DFT results

Pca2_1 ZrO2 (101) slab in vacuum (8 cation layers), polar axis along c, 4 H2O adsorbed on each surface per 37 Å² cell by r2SCAN+rVV10 (remark: not checked against measurements; includes the effect of the field from its faces' net charge; it may have no barrier to the lower form; only metastable) -> ΔE above the lowest-energy configuration found for the same film 90 meV per cation
freestanding Al2O3 thin film with (001) surfaces and 4 cation layers derived from the bulk θ structure (C2/m), indexed with a = 11.8 Å, b = 2.9 Å, c = 5.6 Å, no adsorbates by r2SCAN+rVV10 (remark: not checked against measurements; it may have no barrier to the lower form; only metastable) -> ΔE above the lowest-energy configuration found for the same film 187 meV per cation, abs. face-to-face vacuum-level offset 2.38 eV